DFT results

MnCrS4 (C2/m) by r2SCAN+rVV10 → spectral reflectance R(λ) at 450 nm 38 %, spectral reflectance R(λ) at 550 nm 34 %, spectral reflectance R(λ) at 633 nm 35 %, spectral reflectance R(λ) at 650 nm 35 %
Sc2Pd4Sn3 (P-3m1) by DFT (r2SCAN) → spectral reflectance R(λ) at 450 nm 41 %, spectral reflectance R(λ) at 550 nm 46 %, spectral reflectance R(λ) at 633 nm 53 %, spectral reflectance R(λ) at 650 nm 54 %
Ag6Ga3Al2 (R-3m) by DFT (r2SCAN) → spectral reflectance R(λ) at 450 nm 79 %, spectral reflectance R(λ) at 550 nm 80 %, spectral reflectance R(λ) at 633 nm 78 %, spectral reflectance R(λ) at 650 nm 78 %
Mo2Rh3Pt3 (Pm) by DFT (r2SCAN) → spectral reflectance R(λ) at 450 nm 71 %, spectral reflectance R(λ) at 550 nm 65 %, spectral reflectance R(λ) at 633 nm 63 %, spectral reflectance R(λ) at 650 nm 63 %
Ag2GaAl2 (P-3m1) by DFT (r2SCAN) → spectral reflectance R(λ) at 450 nm 85 %, spectral reflectance R(λ) at 550 nm 87 %, spectral reflectance R(λ) at 633 nm 86 %, spectral reflectance R(λ) at 650 nm 86 %
VW4Mo4 (Fmmm) by DFT (r2SCAN) → spectral reflectance R(λ) at 450 nm 57 %, spectral reflectance R(λ) at 550 nm 56 %, spectral reflectance R(λ) at 633 nm 58 %, spectral reflectance R(λ) at 650 nm 59 %
Mn7GaN2 (P4/mmm) by DFT (r2SCAN) → spectral reflectance R(λ) at 450 nm 41 %, spectral reflectance R(λ) at 550 nm 45 %, spectral reflectance R(λ) at 633 nm 47 %, spectral reflectance R(λ) at 650 nm 47 %
Ag2I2Cl5 (C2/m) by r2SCAN+rVV10 → spectral reflectance R(λ) at 450 nm 18 %, spectral reflectance R(λ) at 550 nm 21 %, spectral reflectance R(λ) at 633 nm 20 %, spectral reflectance R(λ) at 650 nm 20 %